At the r2SCAN molecular dynamics level, the recoil ejection of Cl from the surface of AlN(0001), with NH2 on three in four of the top Al atoms and NH3 on the rest, then modified (NH2 replaced by Cl: 1.0 per nm²) (kick along the outward normal to the Cl atom, which has 1 Cl-Al bond to the surface and lies 0.22 Å below the highest atom, 1.00 nm² cell at 0 K) (remark: not checked against measurements; it probably comes clear as an ion, and the cost of making it neutral is counted; from the kinematics of one elastic head-on hit from behind, so not a sputtering threshold) shows a minimum He ion energy to give the threshold recoil of 18.5 eV, a minimum Ne ion energy to give the threshold recoil of 7.28 eV, a minimum Ar ion energy to give the threshold recoil of 6.76 eV, a minimum Kr ion energy to give the threshold recoil of 8.06 eV, a minimum Xe ion energy to give the threshold recoil of 10.1 eV and a minimum electron energy to give the threshold recoil of 99.1 keV.

According to r2SCAN molecular dynamics, the recoil ejection of Cl from the surface of siloxane-reconstructed bare α-quartz SiO2(0001) after addition of HCl at 0.7 nm⁻² (topmost Cl, bonded to 1 surface Si atom, initial velocity along the outward normal, 1.44 nm² supercell, T = 0 K) (remark: not checked against measurements; from the kinematics of one elastic head-on hit from behind, so not a sputtering threshold) has a minimum He ion energy to give the threshold recoil of 16.4 eV, a minimum Ne ion energy to give the threshold recoil of 6.47 eV, a minimum Ar ion energy to give the threshold recoil of 6.01 eV, a minimum Kr ion energy to give the threshold recoil of 7.16 eV, a minimum Xe ion energy to give the threshold recoil of 8.94 eV and a minimum electron energy to give the threshold recoil of 89.0 keV.

At the r2SCAN molecular dynamics level, the recoil ejection of Ru from the surface of Ru(0001), with a quarter layer of O in hcp hollows (2×2) (outward normal kick, Ru site with 10 Ru-Ru and 1 Ru-O bonds to the surface, 1.14 Å down from the uppermost atom, 1.01 nm² surface cell at 0 K) (remark: this method missed its lab check on differences between elements' cohesive energies; it probably has to squeeze past another atom; from the kinematics of one elastic head-on hit from behind, so not a sputtering threshold) shows a minimum He ion energy to give the threshold recoil of 62.8 eV, a minimum Ne ion energy to give the threshold recoil of 16.6 eV, a minimum Ar ion energy to give the threshold recoil of 11.3 eV, a minimum Kr ion energy to give the threshold recoil of 9.29 eV, a minimum Xe ion energy to give the threshold recoil of 9.37 eV and a minimum electron energy to give the threshold recoil of 322 keV.

According to r2SCAN molecular dynamics, the recoil ejection of W from the surface of initially bare W(110), then modified (added O: 1.2 per nm²) (kick along the outward normal to the W atom, which has 10 W-W and 1 W-O bonds to the surface and lies 1.16 Å below the highest atom, 0.85 nm² cell at 0 K) (remark: this method missed its lab check on differences between elements' cohesive energies; the free atom's calculated spin isn't the real one's; it probably has to squeeze past another atom; from the kinematics of one elastic head-on hit from behind, so not a sputtering threshold) has a minimum He ion energy to give the threshold recoil of 130 eV, a minimum Ne ion energy to give the threshold recoil of 30.4 eV, a minimum Ar ion energy to give the threshold recoil of 18.5 eV, a minimum Kr ion energy to give the threshold recoil of 12.6 eV, a minimum Xe ion energy to give the threshold recoil of 11.2 eV and a minimum electron energy to give the threshold recoil of 580 keV.